amorphous In-Ga-Zn oxide (In:Ga:Zn = 2:3:1), O vacancy (charge +1)
functional: HSE06 on r²SCAN geometries
remark: not checked against measurements; a learned potential made the glass; such forms are almost never the stable ones; some sites may ionize in a larger cell; some sites aren't minima in HSE06
average overall EPR linewidth (standard deviation) from In, Ga and H hyperfine interactions for 28 sites: 231.6 mT
second-moment width √M2 of the whole EPR spectrum from In, Ga and H hyperfine couplings (lowest of 28 sites): 9.3 mT
standard deviation σ of the entire electron paramagnetic resonance spectrum due to indium, gallium and hydrogen hyperfine splittings, largest of 28 sites: 720.9 mT
1σ spread of ΔB_rms for the full ESR pattern from In, Ga and H hyperfine splittings (28 sites): 212.5 mT

underdense amorphous InGaZnO4 of density 5.24 g/cm³, O vacancy holding one H (charge 0; as H on metal; the missing O was bonded to 2 Ga and 1 Zn; nearest metals Ga at 2.1 Å, Ga at 2.5 Å, Zn at 2.7 Å, Ga at 3.4 Å and In at 3.4 Å)
functional: HSE06 on r²SCAN geometries
remark: not checked against measurements; a learned potential made the glass; this form is never the stable one in HSE06
standard deviation of the full EPR spectrum due to In, Ga and H hyperfine splittings: 139.9 mT
rms EPR linewidth ΔB_rms (whole pattern, In, Ga and H hyperfine structure, top-contributing nucleus left out): 12.7 mT
normalized participation ratio of the spin density (~170-atom cell): 0.020